Calculated properties

- ScHfTi6N8 (Fm-3m): r²SCAN net moment 0.00 μB/atom
- Na3WO3F3 (R3): Meep, on r²SCAN with the gap of HSE06 wire-grid extinction ratio at 365 nm 0.0 dB, wire-grid transmittance at 365 nm 96 %
- magnesium cyanamide (R-3m): HSE lattice thermal conductivity in its best direction at 300 K by the Boltzmann equation in HSE06 25.84 W/(m K)
- Mn3FeCo4 (P4/mmm): r²SCAN largest atomic moment 3.13 μB, magnetisation 2.17 T, size of the spin polarisation at Fermi level 79 %, lead of parallel spins over the best other order 86 meV per magnetic atom